## gas-phase reaction Si(CH3)3(OCH3) + Si(O)(OSiH3)3 → Si(CH3)3(OCH2) + Si(OH)(OSiH3)3, second reactant: a molecular model of a non-bridging oxygen, which is an Si-O radical; surface modeled: silica
r2SCAN-D4//ωB97X-D3(BJ) results
remark: not checked against measurements
reaction enthalpy at 298 K: -110.8 kJ/mol

## the gas-phase reaction TaI2 → TaI + I
a collision-limit estimate on CCSD(T)//PBE0-D3(BJ) results
remark: not checked against measurements; a ground state's spin is unsure; spin-orbit coupling is treated only roughly
log10 of an upper bound on the high-pressure rate constant in s⁻¹ (200 °C): -26.6
log10 of an upper bound on the high-pressure rate constant in s⁻¹ (300 °C): -19.2
log10 of an upper bound on the high-pressure rate constant in s⁻¹ (400 °C): -13.9

## ZrN in Fm-3m, silver diffusion via vacancies, substitutional on the Zr site, paired with V_Zr
RPBE on r2SCAN geometries results
remark: not checked against measurements; activation energies built on it missed their lab check
migration barrier (in all three dimensions): 3.11 eV
top of the highest hop in which the guest moves (above the lowest guest-vacancy pair): 0.37 eV

## Bi substituting for Al at the Σ5 (210)[001] symmetric tilt grain boundary in fcc Al, one Bi atom per 0.18 nm² of boundary, pulled along its normal at 0 K with the lateral lattice held, 32-site bicrystal 4.0 Å across at its narrowest with boundaries 15 Å apart
r2SCAN results
mean lateral stress (at the highest normal stress, tension positive): 2.9 GPa
shear stress on the boundary plane (at the highest normal stress): 0.0 GPa

## amorphous 2:1:1 indium-gallium-zinc oxide, O atom (bonded to 1 In and 2 Ga at 1.82 to 2.16 Å), quenched structure 7, no defects
r2SCAN with semicore states results
remark: such values missed their lab check; a learned potential made the glass
quadrupole coupling C_Q of ¹⁷O: 5.53 MHz

## reaction Mo(N(CH3)2)2N* → Mo(N(CH3)2)N* + N(CH3)2* on Mo/N-terminated β-Mo2N(001)
RPBE//rev-vdW-DF2 results
activation barrier from the adsorbed reactant: 1.74 eV

## Hf0.5Zr0.5O2, tetragonal, S.G. P42/nmc, cation sites 6.25% Sc and 6.25% Ta, zero stress, one Hf14Zr14Sc2Ta2O64 special quasirandom structure (SQS)
r2SCAN results
remark: not checked against measurements
theoretical band gap (counting any defect levels): 4.4 eV

## normal-density amorphous SiO2 generated by bond switching, one CH4 molecule, at the bottleneck of one simulation cell, within a ring of 10 Si and 10 O, centered 2.54 Å from the nearest atom of the unperturbed glass, shortest contact H···O 2.16 Å
transition-state theory on r2SCAN+rVV10 results
remark: not checked against measurements; the glass is a bond-switching model; uncertain by an order of magnitude or more; a real film may be far more permeable
log10 of the permeability in mol/(m s Pa) (that cell's, dilute gas, 25 °C): -25.3
log10 of the permeability in mol/(m s Pa) (that cell's, dilute gas, 200 °C): -21.5
log10 of the permeability in mol/(m s Pa) (that cell's, dilute gas, 400 °C): -19.5
log10 of the permeability in mol/(m s Pa) (that cell's, dilute gas, 900 °C): -17.3

## electron-impact cracking of SnCl4 gas to SnCl3⁺ + Cl + 2e⁻
ωB97M-V//ωB97X-D3(BJ) results
remark: not checked against measurements
thermochemical threshold energy at 0 K: 12.23 eV

## threefold-coordinated Si atom bonded to two Si and one O, close to the Al2O3/Si(001) interface, 0.6 Å into the Si from interface 2, the lower (001) face of Si against Al2O3, total charge 0, reaction: Si• + H2 → Si-H + H
HSE06 + transition-state theory with a kT/h prefactor results
remark: one path at one site in one model; the released atom ends up bonded, not free; this method missed its lab check
log10 of the zero-point-corrected forward rate per second (at 125 °C): 3.1
log10 of the zero-point-corrected forward rate per second (at 400 °C): 7.3

## gaseous YCl2(OEt)⁺, doublet, cation of: dichloro(ethoxo)yttrium
ωB97X-D3(BJ) results
Hirshfeld charge on the Y atom: 1.05 e
Hirshfeld charge on each Cl atom: -0.21 e
Hirshfeld charge on the ethoxo ligand: 0.36 e
Hirshfeld spin population on the Y atom: 0.01
Hirshfeld spin population on each Cl atom: 0.01
Hirshfeld spin population on the ethoxo ligand: 0.96

## amorphous 4:2:3 indium-gallium-zinc oxide, O atom (bonded to 1 In, 1 Ga and 2 Zn; 3.30 Å from the defect) at an O vacancy (charge 0; the missing O was bonded to 3 In and 1 Zn; nearest metals In at 1.8 Å, Zn at 1.8 Å, In at 2.5 Å, In at 3.1 Å and Zn at 3.6 Å)
HSE06 on r2SCAN geometries results
remark: such values missed their lab check; a learned potential made the glass
quadrupole coupling C_Q of ¹⁷O: -2.29 MHz

## Sb on Sn's site in free-standing monolayer SnSe (puckered)
HSE06 results
remark: the defect holds the carrier little better than the perfect sheet does; the same atoms are lower as another defect; an unsure charge correction; such values missed their lab check
transition level above valence band (-1/-2): 2.04 eV
transition level below conduction band (-1/-2): -0.44 eV
transition level relative to the vacuum level (-1/-2): -2.73 eV

## reduced-density amorphous InGaZnO4 (ρ = 4.75 g cm⁻³), O atom (bonded to 1 In, 1 Ga and 1 Zn at 1.83 to 2.08 Å), quenched structure 4, no defects
HSE06 on r2SCAN geometries results
remark: such values missed their lab check; a learned potential made the glass
quadrupole coupling C_Q of ¹⁷O: -4.97 MHz

## α-In2Se3 bilayer with inward-facing fourfold-coordinated sides along the AcBbA BcCaB → AcBbA CaAbC sliding path, biaxial strain of +1%, stacking sequence read from the bottom up, capital letters denote anions
rev-vdW-DF2 results
remark: not checked against measurements
2D elastic constant C11 of one layer: 61.9 N/m
2D elastic constant C12 of one layer: 23.3 N/m

## an O vacancy holding one H in amorphous In-Ga-Zn oxide (In:Ga:Zn = 3:2:1), mean over 3 sites with 3 In + 1 Ga around the site
HSE06 results
remark: a learned potential made the glass; not checked against measurements
reaction energy per H of filling the vacancy from H2 gas (negative if favourable) (charge +2 when empty and +1 when filled, Fermi level at the conduction band minimum): -0.23 eV